[PBEsol] triclinic ordered BaSe₁.₅S₀.₅ in P1: calculated band gap = 0.32 eV
[HSE03+SOC] rhombohedral InCaSrNaBr₆ in R3: calculated band gap = 4.04 eV